Calculated properties

| Formula | Symmetry | Theory | Result |
|---|---|---|---|
| orthorhombic potassium cadmium trifluoride | - | DFT (r2SCAN) | electron density of states mass 0.50 m_e; effective density of conduction states at 300 K 8.8e+18 per cm³; distance to the next conduction band 2.03 eV; hole mass 1.3 m_e; hole density of states mass 7.4 m_e; effective density of valence states at 300 K 5.1e+20 per cm³ |
| KHoP4O12 | C2/c | DFT (r2SCAN) | electron density of states mass 0.52 m_e; effective density of conduction states at 300 K 9.3e+18 per cm³; distance to the next conduction band 0.71 eV; hole mass 9.0 m_e; hole density of states mass 11 m_e; effective density of valence states at 300 K 9.6e+20 per cm³ |
| K3Ra2UO6 | C2/m | r2SCAN+U | electron density of states mass 1.4 m_e; effective density of conduction states at 300 K 4.3e+19 per cm³; distance to the next conduction band of its spin 0.55 eV; distance to the conduction bottom of the other spin 0.01 eV; hole density of states mass 19 m_e; effective density of valence states at 300 K 2e+21 per cm³ |
| Ca2Cr3O8 | P-1 | r2SCAN+U | electron density of states mass 2.4 m_e; effective density of conduction states at 300 K 9.1e+19 per cm³; distance to the next conduction band of its spin 0.35 eV; distance to the conduction bottom of the other spin 1.82 eV; hole mass 3.6 m_e; hole density of states mass 4.8 m_e |